Computed values

compound & space group & measured & theory & result \\
\hline
BaCa6Mg6 & Immm & - & r2SCAN meta-GGA & formation energy -0.04 eV per atom \\
ReAlGe & P4/nmm & - & r²SCAN+rVV10 & volume 14.2 Å³/atom \\
monoclinic Ga2S3 & Cc & - & r2SCAN meta-GGA & lattice thermal conductivity κ$_a$ at 300 K from r2SCAN BTE calculations 8.01 W m⁻¹ K⁻¹; phonon thermal conductivity along b at 300 K from r²SCAN Boltzmann transport calculations 6.42 W m⁻¹ K⁻¹; phonon thermal conductivity along the c axis at 300 K from r2SCAN Boltzmann transport calculations 10.76 W m⁻¹ K⁻¹; mean free path above which phonons carry half of the heat at 300 K (Boltzmann transport, r²SCAN) 100.6 nm; isotopically pure average lattice thermal conductivity at 300 K (r2SCAN, BTE) 8.09 W m⁻¹ K⁻¹; 4ph scattering rate Γ$_{4ph}$ normalised by the total rate for heat-carrying modes at 300 K (BTE with r2SCAN force constants) 10.5 % \\
L12 titanium trialuminide & - & TiAl3 (D0_22, I4/mmm): Young's modulus = 215.7 GPa; TiAl3 (tI8, I4/mmm): shear modulus = 93 GPa (polycrystal, average of single-crystal constants) & r2SCAN meta-GGA & shear modulus of elasticity 79 GPa; Young's modulus E 192 GPa \\